Formula; Space group; System; Method; Remark; Result
F_ad on free-standing ML 2H-WS2 at 4% tensile biaxial strain; -; -; rev-vdW-DF2; not checked against measurements; defect formation energy in the neutral charge state, with the chemical potential set by F2 gas -0.54 eV
Mn at the Σ13(510)[001] symmetric tilt GB in bcc Mo; -; substituted for Mo, areal solute concentration 3.95 atoms/nm²; LDA; the functionals differ on the solute's moment; m_Mn, magnetic moment of the Mn solute 0.00 μ_B
dissociation of adsorbed Hf(NH3)Cl2 into adsorbed Hf(NH3)Cl and Cl on the Hf/N-terminated HfN(100) surface; -; -; optB88-vdW//rev-vdW-DF2; this method puts whole depositions too far uphill; reaction energy E_rxn, non-interacting separate adsorbates 0.83 eV
perovskite SrHfO3 with 1 Ge for Hf in 8 formula units; -; stress-free, space group R-3, pseudocubic axes a ≤ b ≤ c, single domain at 0 K and fixed strain; r2SCAN+rVV10 with PBEsol's Born charges and ε∞; "this method missed its lab check; functionals give different space groups"; "smallest principal value of the zero-frequency dielectric tensor 25.8; second-largest eigenvalue of the total (electronic + ionic) dielectric tensor 25.8; static dielectric constant εs (largest principal component) 41.7"
wurtzite GaN; P63mc; Al on Ga's site next to interstitial N, charge +3, C3v symmetry; r2SCAN; -; "length of the defect's N-N bond from a single-k-point calculation in a supercell of 72 sites 1.123 Å; mean Al–N distance over 4 neighbors of the defect Al atom in a 72-site cell with one k-point 1.869 Å; net spin magnetic moment 0 μ_B"
Ge(001)-2×1 with all other surface sites capped by Cl; -; band of the symmetric Si-H stretch of SiH3 bonded to Ge (one mode per cell) at the reacting site after the step SiH4(g) → SiH3* + H* (at the two atoms of one dimer (bare Ge and bare Ge)), cell area 2.6 nm²; PBEsol; "not checked against measurements; the product may have lower forms; rough, from few k-points"; infrared intensity per cell, sum of the two in-plane polarizations 2.8 km/mol
parallel-stacked WGe2N4 bilayer on the sliding path from AbBcBbA BcCaCcB to AbBcBbA CaAbAaC stacking; -; atomic planes listed from the bottom, A/B/C for anions and a/b/c for cations; optB86b-vdW; not checked against measurements; "a (fixed at the monolayer value) 3.009 Å; electrostatic potential step change (top − bottom, in vacuum) -227.0 mV; out-of-plane 2D switchable polarisation (magnitude of ΔPz/2) 1.005 pC/m; max. interlayer shear stress 558 MPa; 2D elastic stiffness c11 (single layer) 464.2 N/m; 2D elastic stiffness c12 (single layer) 142.3 N/m"
the aqueous cleavage of the Si-Si bond of Si(OH)3-SiH2F (a cluster model of silicon) by water; -; 3 further explicit waters, in pure water, associative path; ωB97M-V/SMD//B3LYP-D4; this method missed its lab check; "Gibbs energy of activation at 25 °C taken as the largest increase from the reactants or any preceding minimum 97.0 kJ mol⁻¹; base-10 logarithm of the per-bond Eyring rate (s⁻¹) in neat water at 25 °C -4.2"
In_P near the pseudomorphic In0.5Ga0.5As/InP(001) heterointerface; -; 2.1 Å deep in InP, measured from interface 1, 4-fold coordinated by In; r2SCAN; "one site in one model; one charge is only metastable; the same calculation in HSE06 missed its lab check"; "E(+2/+1) − EV, with EV of In0.5Ga0.5As -0.27 eV; E(+1/0) − EV, with EV of In0.5Ga0.5As -0.01 eV; E(0/-1) − EV, with EV of In0.5Ga0.5As 0.28 eV; E(-1/-2) − EV, with EV of In0.5Ga0.5As 0.70 eV"
cubic scandium oxide; -; Mo-for-Sc substitution, Wyckoff 8a site, 6-fold coordinated by O, mean neighbour distance 2.12 Å; DD-RSH-CAM; "less sure for a partly filled d or f shell; a charge may not be stable; the host's gap may be too wide"; "E(−1/−2) - E_VBM 7.00 eV; E_CBM - E(−1/−2) 0.27 eV; E(−2/−3) - E_VBM 7.03 eV; E_CBM - E(−2/−3) 0.25 eV"
gas-phase conversion of Mo(CH2CHCH2)4 to Mo(CH2CHCH2)3(HCOO) via protonolysis by HCOOH with release of CH3CHCH2; -; -; ωB97M-V//ωB97X-D3(BJ); "this method missed its lab check on activation energies; part of the path wasn't followed, so the barrier may be higher"; ΔH‡ (298 K, singlet path, vs. separated reactants) 93.7 kJ mol⁻¹
GaSb (F-43m) at a substitutional Si doping level of 2.7×10²⁰ cm⁻³ (Ga-site dopant fraction x = 1.56%); -; neutral dopant repeated periodically, cell clamped at the dopant-free r2SCAN+rVV10 lattice, SO coupling ignored; r2SCAN; "not checked against measurements; the sampled k-points may miss some valleys"; Fermi level position above the CBM (pristine host, same electron density, compensating jellium) 0.422 eV
regular As-As bond with added NH near the interface of Al2O3 on As-terminated In0.5Ga0.5As(001); -; interface 1 (Al2O3 on the upper As-terminated In0.5Ga0.5As(001) face), 1.2 Å into the In0.5Ga0.5As; HISS; "one site in one model; a lower structure may be missing; includes a wider rearrangement of the stack; not checked against measurements"; "binding energy (positive if bound) relative to a free NH radical, charge +1 before and after 3.57 eV; binding energy (positive if bound) relative to a free NH radical, charge 0 before and after 3.49 eV; energy released on binding a free NH radical, EF at the VBM of In0.5Ga0.5As 3.57 eV; binding energy of NH relative to the free radical (positive = bound), Fermi energy at the In0.5Ga0.5As gap centre 3.49 eV; NH dissociation energy to the free NH radical, Fermi level at the conduction-band edge of In0.5Ga0.5As 3.49 eV"
amorphous In-Ga-Zn oxide (In:Ga:Zn = 2:1:1); -; "O atom (bonded to 1 In, 2 Ga and 1 Zn; 3.08 Å from the defect) at interstitial H (charge +1; as a hydroxyl; nearest metals Ga at 2.3 Å, In at 2.6 Å, In at 2.8 Å, Ga at 3.1 Å and In at 3.2 Å)"; LAK on r2SCAN geometries; "such values missed their lab check; a learned potential made the glass; includes a lasting rearrangement of the glass"; ¹⁷O quadrupolar coupling constant C_Q -3.04 MHz
silicon dangling bond back-bonded to three silicon atoms near the interface of HfO2 with Si(001); -; 0.7 Å into the Si from interface 2, the lower (001) face of Si against HfO2, total charge 0, reaction: among the atoms of Si-H + HCl, a step that breaks Si-H, O-H and Hf-Cl and forms Si-Cl, Hf-Cl, Hf-H and H-H; r2SCAN+rVV10; "one path at one site in one model; a more direct path may be much lower; not checked against measurements"; E(TS) w.r.t. isolated passivated site (q = 0) + gas-phase HCl 0.80 eV
amorphous In-Zn oxide (In:Zn = 5:1); -; "O atom (neighbours In at 2.17 Å (which has 5 O), In at 2.20 Å (5 O), In at 2.29 Å (5 O), In at 2.45 Å (5 O); 2.4 Å from the defect) at an O vacancy (charge +2; the missing O was bonded to 3 In; nearest metals In at 2.5 Å, In at 2.6 Å, In at 2.6 Å, In at 3.4 Å and In at 3.4 Å), 1 eV broadening, energy scale calibrated to ZnO's measured peak"; r2SCAN with half a core hole; "such values missed their lab check; a learned potential made the glass"; "leading-edge position of the O K-edge XAS at σ_abs = 0.25 Mb 531.23 eV; intensity-weighted mean energy of the O K-edge absorption (528–548 eV) 537.76 eV; X-ray absorption peak energy Ep (O K edge, 1st of 3 peaks) 533.3 eV; O K-edge absorption peak energy (2nd of 3 peaks) 537.4 eV; energy position of peak 3 of 3 in the O K-edge absorption spectrum 545.0 eV"
Hf0.5Zr0.5O2:(Y,Mo) in the polar Pca2₁ phase, on 12.5% and 6.25% of cation sites respectively; -; no applied stress, one quasirandom Hf13Zr13Y4Mo2O64 supercell, single-domain homogeneous reversal, Pbcm-mediated, O crossing from one side of the cation planes to the other; PBEsol; "the same calculation in r2SCAN+rVV10 missed its lab check; real films switch at far lower fields"; "Ec,int from the path's maximum slope, forward direction 17.8 MV/cm; intrinsic coercive field from the maximum slope of the switching path, backward 18.0 MV/cm"
hydroxylated monoclinic HfO2(-111), with 2.3 terminal OH and 2.3 bridging OH per nm²; -; C atom (bonded to 3 H and C) of intact adsorbed HNEtMe, coverage 0.76 per nm²; r2SCAN ΔSCF on r2SCAN+rVV10 geometries; not checked against measurements; "core-level C 1s binding-energy shift (relative to C bonded to 3 H and C in gaseous HNEtMe) -0.63 eV; initial-state part of the C 1s shift (relative to C bonded to 3 H and C in gaseous HNEtMe) 0.50 eV; final-state (screening) part of the C 1s shift (relative to C bonded to 3 H and C in gaseous HNEtMe) -1.13 eV"
reactant complex (RC) of the protolysis RuF5(g) + HCl(g) → RuClF4(g) + HF(g); -; S = 3/2; ωB97X-D3(BJ); -; "Ru–F distance (bond broken in the reaction) 1.85 Å; bond order (Mayer) of the Ru–F bond broken on going from reactants to products 0.83; H–Cl distance (bond broken in the reaction) 1.29 Å; bond order (Mayer) of the H–Cl bond broken on going from reactants to products 0.93; separation of the ruthenium and chlorine atoms between which the reaction forms a bond 2.53 Å; Mayer bond order (MBO) of the Ru–Cl bond created during the reaction 0.49"
Y diffusion along the coincidence interface of Rh(111) with O-terminated α-quartz SiO2(0001); -; matched at 13:4 surface cells, rotated by 13.9°, SiO2 strained by -1.5% and -1.5%; r2SCAN; "this method missed its lab check; an idealized interface; metastable, as the host can rebuild around the defect; the defect probably lies lower away from the interface"; "activation energy in the easiest direction minus the bulk value 0.09 eV; Qgb,min − Q_bulk + E_seg -4.71 eV"
La-doped, O-deficient Pca2_1 HfO2 with La on 6.25% of cation sites and O vacancies on 1.56% (charge-compensating) plus 1.56% (uncompensated) of the O sites; -; cell relaxed to zero stress, single Hf30La2O62 SQS, all units switched together via the tetragonal structure; HSE06 on r2SCAN+rVV10 geometries; the tetragonal structure is distorted; calculated band-gap energy (at the transition state) 1.67 eV
gas-phase ligand exchange Ru(MeCp)2 + AlCl3 → Ru(MeCp)Cl + Al(MeCp)Cl2; -; -; transition-state theory with Eckart tunneling on ωB97M-V//ωB97X-D3(BJ); "not checked against measurements; in ωB97M-V at 300 °C it's limited by the products' separation, so only an upper bound"; "log10(k∞/cm³ molecule⁻¹ s⁻¹) at 100 °C -41.0; log10(k∞/cm³ molecule⁻¹ s⁻¹) at 200 °C -33.9; log10(k∞/cm³ molecule⁻¹ s⁻¹) at 300 °C -29.3; log10(k∞/cm³ molecule⁻¹ s⁻¹) at 400 °C -26.0"
silicon vacancy on the (103)-oriented surface of C11b-structured MoSi2 with both Mo and Si in the terminating layer; -; unreconstructed; r2SCAN; "not checked against measurements; may include the magnetism of the slab's underside; uses lower magnetic states in which it wasn't relaxed; this ideal face wouldn't be stable in equilibrium"; "effective attempt frequency ν* (Vineyard) for migration along [010] 8.1 THz; magnitude of the imaginary frequency at the saddle point, along [010] 2.8 THz"
bare InP(110); -; "N atom (bonded to 2 C and Hf, and to In of the surface; one of 2 alike) of intact adsorbed Hf(NMe2)4, coverage 0.68 per nm²"; r2SCAN on r2SCAN+rVV10 geometries; -; "ground-state partial charge on N from Bader analysis -1.30 e; Bader charge on N in the core-hole state, including the charge of the hole -1.22 e; gain in QTAIM electron population of the adsorbate due to the core hole (exaggerates the charge transfer) 0.26"
cluster of 4 Zn atoms on α-cristobalite SiO2(101) terminated by 2.4 OSi(CH3)3 and 2.4 OH groups per square nanometer; -; energetically preferred 3D or upright adsorption geometry; r2SCAN+rVV10; -; "minimum Zn-Zn interatomic distance in the cluster 2.59 Å; d_min to surface H 2.86 Å; Σq_Bader over the cluster atoms 0.09 e; net spin magnetization of the cluster by Hirshfeld partitioning 0.0 μ_B; metal–support adhesion energy of the whole cluster, with the free cluster held in its adsorbed shape (positive if bound) 0.36 eV"
trinickel silicide; Pm-3m, No. 221; Nb diffusing by the vacancy mechanism, Ni sublattice, paired with V_Ni, rich limits at the elemental references or the onset of spontaneous vacancy formation, other compounds not considered; RPBE on r2SCAN geometries; "the same calculation in r2SCAN missed its lab check; an upper bound; diffusion in real samples may be far faster"; "Ni-rich activation energy for diffusion via equilibrium vacancies 1.97 eV; Si-rich activation energy for diffusion via equilibrium vacancies 1.40 eV"
reaction Ir(MeCp)(chd)* → Ir(MeCp)* + chd* on Ir(111) precovered with 5.6 NH per nm²; -; 1.61 nm² cell, chd: 1,3-cyclohexadiene; rev-vdW-DF2; "the layer has a lower arrangement that the search missed; the search may have missed a lower arrangement of the layer; a lower path, on which other bonds change too, may exist; DFT didn't follow the whole path"; "breaking Ir-C bond distance at the TS 2.67 Å; ν‡ (magnitude of the imaginary frequency, fixed slab) 114 cm⁻¹; total net Bader charge of the adsorbed species in the TS geometry 0.46 e; ΔZPE‡ (forward) -0.09 eV"
single titanium adatom at the B-type step edge, with its triangular microfacet, on hafnium (0001); -; -; RPBE; "the same calculation in r2SCAN+rVV10 missed its lab check on barriers; functionals disagree on its spin"; "diffusion barrier for hopping along the lower step edge 0.075 eV; downhill hopping barrier across the step, from the upper edge 1.109 eV; step-descent barrier by exchange, from the upper step edge 0.317 eV"
gaseous La(iPrCp); -; name: (isopropylcyclopentadienyl)lanthanum; G0W0@ωB97X-D3(BJ)//ωB97X-D3(BJ); "not checked against measurements; a ground state's spin is unsure; spin-contaminated"; "binding energy of occupied level 19, counted from the highest, with levels of like energy grouped 25.0 eV; binding energy of occupied level 20, counted from the highest, with levels of like energy grouped 25.2 eV; binding energy of occupied level 21, counted from the highest, with levels of like energy grouped 27.2 eV"
non-crystalline In-Zn oxide of metal composition In:Zn = 1:5; -; "O atom (bonded to 4 Zn; 2.82 Å from the defect) at interstitial H (charge -1; as a hydroxyl; nearest metals Zn at 2.2 Å, Zn at 2.3 Å, Zn at 2.4 Å, Zn at 2.4 Å and Zn at 2.5 Å)"; r2SCAN; "not checked against measurements; a learned potential made the glass; metals trap two of the electrons, and in HSE06 such forms are almost never as stable as charge +1; includes a lasting rearrangement of the glass; without the cell's charged background, about 0.2 eV higher per unit of positive charge; with the core hole its sign may differ"; "initial-state chemical shift of the O 1s binding energy from its mean in the defect-free film -0.50 eV; initial-state ΔBE(O 1s) vs. the same atom without the defect -0.58 eV"
additional F atom in a-W2N; -; gas-phase F2 in equilibrium with the half-filled most stable site, ideal-gas approximation, mean over simulation cells; r2SCAN; "not checked against measurements; a cell of the glass isn't fully settled; a most stable site has a host atom moved to another place, and a lower one may have been missed; the glass itself settled at a site, which makes this unsure; a learned potential made the glass"; "log10 of the gas pressure in bar at 25 °C -99.2; log10 of the gas pressure in bar at 100 °C -77.6; log10 of the gas pressure in bar at 400 °C -39.4"
amorphous In-Ga-Zn oxide (In:Ga:Zn = 10:1:1); -; "O atom (neighbours Ga at 1.81 Å (which has 4 O), Zn at 1.88 Å (4 O), In at 2.15 Å (5 O); 3.6 Å from the defect) at an O vacancy (charge 0; the missing O was bonded to 2 In and 1 Ga; nearest metals In at 1.7 Å, Ga at 1.8 Å, In at 2.6 Å, Zn at 3.7 Å and Ga at 3.8 Å)"; r2SCAN ΔSCF; "not checked against measurements; a learned potential made the glass"; core-electron binding energy shift ΔCEBE of O 1s from the O mean in the defect-free film 0.33 eV